Simulation summary

amorphous indium gallium zinc oxide with an atomic ratio of In:Ga:Zn = 2:1:2, O atom (bonded to 1 Ga and 3 Zn; 3.46 Å from the defect) at an O vacancy holding two H (charge +2; as one H on metal and a hydroxyl; the missing O was bonded to 3 In and 1 Ga; nearest metals Ga at 1.8 Å, In at 2.3 Å, In at 2.5 Å, In at 2.5 Å and Ga at 3.6 Å); DFT-r2SCAN (remark: not checked against measurements; a learned potential made the glass; without the cell's charged background, about 0.2 eV higher per unit of positive charge; with the core hole its sign may differ); O 1s BE shift (initial state only) vs. mean O BE of the defect-free film -0.14 eV; initial-state O 1s core-level binding energy shift relative to the same atom in the defect-free structure 0.01 eV
Cu_Mo in MoSi2(110) (tetragonal, Mo/Si termination, site depth 4.6 Å); RPBE on rescaled rev-vdW-DF2 geometries (remark: the same calculation in rev-vdW-DF2 missed its lab check on pure metals); substitutional energy of Cu at the Mo site (μ_Cu and μ_Mo from the pure solids) 3.10 eV
rearranged configuration of a-SiO2 with surface OH after HF adsorption at 2.8 molecules/nm², surface area of 1.45 nm² per cell; r2SCAN+rVV10 (remark: a rebuilt layer, which a real surface needn't reach; one patch of a glass that a learned potential made); mean net atomic charge (Bader) before modification, surface Si that gains 1 added F neighbors 3.35 e; mean atoms-in-molecules (AIM) Bader charge after the modification for surface Si having 1 added F in its coordination shell 3.37 e; average initial length of the Si–O back bonds left unbroken by the modification, for surface Si atoms that bond to 1 added F 1.627 Å; d_bb(Si–O), mean over intact back bonds, after modification, surface Si bonded to 1 added F 1.615 Å
a-InGaZnO4, O atom (bonded to 1 In and 2 Zn; 3.06 Å from the defect) at an O vacancy (charge 0; the missing O was bonded to 3 In and 1 Ga; nearest metals In at 1.5 Å, In at 2.1 Å, Ga at 2.5 Å, In at 2.8 Å and Ga at 3.5 Å); LAK on r2SCAN geometries (remark: such values missed their lab check; a learned potential made the glass); C_Q (e²qQ/h) of ¹⁷O -2.74 MHz
w-AlN:(Mg,O) with Mg substituting 8.33% of cations and O substituting 8.33% of anions, relaxed lattice parameters and positions (zero stress), one Al44Mg4N44O4 SQS, no configurational averaging; DFT-r2SCAN (remark: the same calculation in r2SCAN+rVV10 missed its lab check); high-frequency dielectric constant perpendicular to the c axis 4.07; ion-clamped dielectric constant parallel to c 4.26
amorphous ternary oxide containing indium and zinc in a mole ratio of 1 to 2, Zn atom (bonded to 4 O; 2.44 Å from the defect) at interstitial H (charge +1; as a hydroxyl; nearest metals Zn at 2.4 Å, Zn at 2.6 Å, Zn at 2.6 Å, In at 2.7 Å and In at 2.8 Å); DFT-r2SCAN (remark: such values missed their lab check; a learned potential made the glass); ⁶⁷Zn quadrupolar coupling constant C_Q 34.3 MHz; quadrupolar asymmetry parameter η_Q 0.33
a-In2O3 with interstitial O, site hosting a peroxo group at defect charge 0, one O bound to two In (2.16, 2.22 Å) and the other to three In (2.11, 2.33, 2.53 Å); DFT-r2SCAN (remark: a learned potential made the glass; not checked against measurements, and a related check on crystals missed; the RPA puts such levels lower in energy; one site in one model); transition level (0/−2) below E_c 0.26 eV
alpha-aluminum trifluoride (space group No. 167), substitutional Hf on the Al site (Hf_Al); DD-RSH-CAM (remark: this charge state isn't settled); nearest-neighbour distance d_NN of Hf (neighbour: F), charge -2 1.99 Å; Hf off-site displacement, q = -2 0.61 Å; nearest-neighbour distance d_NN of Hf (neighbour: F), charge -3 1.99 Å; Hf off-site displacement, q = -3 0.68 Å
Ga–O bond cleavage in Ga(OH)2(H2O)-OGa(OH)2(H2O) (Ga2O3 cluster model) by HF2⁻ and NH4⁺ in aqueous solution, pathway with the new ligand coordinating to the metal first, 3 additional explicit waters, preformed etchant complex at 1 mol/L; ωB97M-V/SMD//B3LYP-D4 (remark: this method missed its lab check; includes the metal's uptake of water; the metal may hold too few waters; forms with a further bridge, which can be much lower, were left out); Gibbs free energy of the reactant complex relative to the separated reactants at 25 °C -8.1 kJ/mol; Gibbs free energy change at 25 °C from the separated reactants to transition state 1 (Ga-F bond-forming step) 13.4 kJ/mol; relative free energy ΔG of IM1 at 25 °C (bond still intact, new ligand other than water at the metal centre, separated reactants taken as zero) -15.5 kJ/mol; Gibbs free energy of TS2 (Ga–F bond formation) relative to the separated reactants at 25 °C 1.1 kJ/mol; ΔG(separated reactants → Int2) at 25 °C, with the bond still intact and a new ligand other than water on the metal -45.6 kJ/mol; G_rel of the 3rd TS (Ga-O bond-breaking step, T = 25 °C, zero at isolated reactants) -14.2 kJ/mol
c-Si (Fd-3m) containing 1.5×10²¹ B atoms per cm³ on lattice sites (3.12 at.%), without spin-orbit coupling, periodic arrangement of neutral dopant atoms, undoped bulk r2SCAN cell dimensions; TASK on r2SCAN geometries (remark: the same calculation in HSE06 missed its lab check); free-hole optical mass m_opt 0.362 m_e; unscreened plasma energy ħω_p 2.43 eV
hydrogen-free silicon oxycarbide glass with 9 atomic percent carbon (simulated as Si42C10O64), one H2O molecule, TS geometry, bottleneck site of one supercell, within a ring formed by 7 Si, 2 C and 5 O atoms, centred 1.54 Å from the closest atom of the undistorted network, shortest contact H···O = 1.69 Å; r2SCAN+rVV10 (remark: the glass is a bond-switching model; for the intact gas, which may also react with the glass); guest harm. vib. freq. (highest, glass fixed) 3620 cm^-1; 2nd highest harmonic frequency of the guest (host atoms fixed) 3540 cm^-1; 3rd highest harmonic normal-mode frequency of the gas species with the glass network fixed 1610 cm^-1; 4th highest harmonic eigenfrequency of the guest with the glass immobilised 750 cm^-1; 5th highest harmonic eigenfrequency of the guest with the glass immobilised 600 cm^-1; 6th highest harmonic eigenfrequency of the guest with the glass immobilised 490 cm^-1
hafnium mononitride (space group No. 225), F at a vacancy trap on the Hf sublattice; DFT-r2SCAN (remark: not checked against measurements); log₁₀ c_v for 50% F trapping at 100 °C (c_v in vacancies per host atom) -21.9; log₁₀ c_v for 50% F trapping at 400 °C (c_v in vacancies per host atom) -12.7; log₁₀ c_v for 50% F trapping at 800 °C (c_v in vacancies per host atom) -8.4
amorphous indium gallium zinc oxide with an atomic ratio of In:Ga:Zn = 3:1:2, O atom (bonded to 3 In and 1 Zn; 2.99 Å from the defect) at an O vacancy holding one H (charge -1; as H on metal; the missing O was bonded to 2 In and 1 Ga; nearest metals In at 2.0 Å, In at 2.3 Å, Ga at 2.4 Å, Ga at 3.0 Å and Zn at 3.5 Å); DFT-r2SCAN (remark: not checked against measurements; a learned potential made the glass; metals trap two of the electrons, and in HSE06 such forms are almost never as stable as charge +1; without the cell's charged background, about 0.2 eV higher per unit of positive charge; with the core hole its sign may differ); O 1s BE shift (initial state only) vs. mean O BE of the defect-free film 0.00 eV; initial-state O 1s core-level binding energy shift relative to the same atom in the defect-free structure -0.09 eV
Pca21 HfO2(001) capacitor with LaO-terminated LaNiO3(001) electrodes under short-circuit boundary conditions, 8 cation planes thick, cubic perovskite LaNiO3 strained to fit the film, abrupt single-domain model, polarization counted from cubic fluorite; r2SCAN+rVV10 (remark: not checked against measurements; the electrode is strained by up to 6.6%; an electrode reconstructed); through-thickness electric field in the film (positive along P, negative against it) -1.7 MV/cm
CH3CHC* ⟶ CH2CHC* + H* at the Si-terminated (011) facet of PtSi (lattice constants b < a < c); RPBE//rev-vdW-DF2 (remark: the surface itself rearranges); reaction barrier measured from the adsorbed reactant 1.29 eV
aqueous etch step in which water breaks the Si-O bond of the Al-silicate cluster Si(OH)3-OAl(OH)2(H2O) with the aid of H3PO4, 1 M etchant, 3 more waters treated explicitly, associative channel, distinct from the lowest-lying path found; PBE0-D3(BJ)/SMD//B3LYP-D4 (remark: this method missed its lab check; the metal has fewer neighbors than in many solids, so may react far more easily than its film; the metal may hold too few waters; forms with a further bridge, which can be much lower, were left out); effective activation Gibbs energy at 25 °C (maximum rise above the lowest preceding minimum, reactants included) 84.3 kJ/mol
W at the Σ5 twist boundary on the (001) plane of bcc Mo, substitutional (Mo replaced), solute loading 2.01 atoms per nm²; DFT-r2SCAN (remark: the solute's site lies off the boundary plane); minimum W–Mo separation 2.69 Å; W solute Bader net charge -0.16 e; Δδ_n (normal expansion, relative to clean GB) 0.00 Å
Cl-for-Al substitution at the CSL interface of RuAl(110) and WC-type TaN(0001) (Ta-terminated), 1.51 nm² of interface per solute atom, surface cell ratio 6:10, relative rotation 24.7°, residual TaN strain 1.6% / -0.5%; DFT-r2SCAN (remark: not checked against measurements; an idealized interface, with no sites tried inside the TaN); solute segregation energy to the energetically preferred site from a substitutional site in bulk RuAl (negative if bound) -1.52 eV
hexagonal gallium(III) nitride, substitutional Cu on the Ga site (Cu_Ga), charge +1, spin 3/2, about C3v symmetry, nucleus: N with 1 Cu at 1.96 Å and 3 Ga at 1.97 Å, 1.96 Å from the atom with the most spin; r2SCAN on HSE06 geometries (remark: in a test radical the isotropic part was over 25% off the all-electron value); ¹⁴N Fermi contact hyperfine constant 12.1 MHz; axial part b of the ¹⁴N hyperfine interaction (A∥ = a_iso + 2b) 4.22 MHz
reaction MoH2F3(g) + e⁻ → MoH2F2⁻(g) + F(g); CCSD(T)//ωB97X-D3(BJ) (remark: not checked against measurements; a ground state's spin is unsure); thermodynamic energy threshold E_thr at 0 K 2.93 eV
Al vacancy on Li-terminated L12 Al3Li(100), surface reconstructed within the as-cleaved cell, lowest-energy structure found; r2SCAN + transition-state theory with r2SCAN vibrations (remark: this method missed its lab check on pure metals' adatoms; this form of the face wouldn't be stable in equilibrium); log10 of the defect diffusion coefficient in cm²/s at 300 °C -7.5
ionization of [Ti(OH)(H2O)5]²⁺ in water to H⁺ and the conjugate base [Ti(OH)2(H2O)4]⁺; LC-ωPBE-D3(BJ)/SMD//B3LYP-D4 with no outer waters and a literature proton hydration energy (remark: the same calculation in ωB97M-V/SMD missed its lab check; the method's mean absolute error on like measurements is 4.1 log units); acid ionization constant (pK_a) at 25 °C 5.2
monoclinic gallia, oxygen vacancies, threefold-coordinated O site with two tetrahedral Ga neighbors, neutral charge state, defect concentration 1 × 10²⁰ cm⁻³, directionally averaged; PBEsol (partly with r2SCAN force constants) + T-matrix and Boltzmann transport (remark: the same calculation in r2SCAN missed its lab check; a lower structure may have been missed; this charge state may not be the stable one); κ_ph at room temperature for a 20 nm phonon-boundary scattering length 5.29 W m-1 K-1; κ_ph at room temperature for a 100 nm phonon-boundary scattering length 8.40 W m-1 K-1; κ_ph at room temperature for a 1000 nm phonon-boundary scattering length 12.6 W m-1 K-1
Ge (space group Fd-3m), ordered alloy with Sn on 1 of 8 Ge sites, neutral Ge7Sn cell of symmetry P-43m, in tension along [111], other stresses relaxed; DFT-r2SCAN; d(Ge–Ge) (most elongated Ge–Ge bond, tensile strain ε = 12.5%) 2.742 Å; d(Ge–Ge) (most elongated Ge–Ge bond, tensile strain ε = 15%) 2.817 Å; d(Ge–Ge) (most elongated Ge–Ge bond, tensile strain ε = 17.5%) 2.900 Å; d(Ge–Ge) (most elongated Ge–Ge bond, tensile strain ε = 20%) 2.985 Å